Simulation summary

| compound | space group | case | functional | interatomic distance r between O and its 4th–6th closest Sb atoms [Å] | bond-stretching force constant k between O and its 4th through 6th closest Sb atoms [eV/Å²] |
|---|---|---|---|---|---|
| AlSb | F-43m | interstitial O, charge -2 | HSE06 hybrid DFT | 3.38 | 1.0 |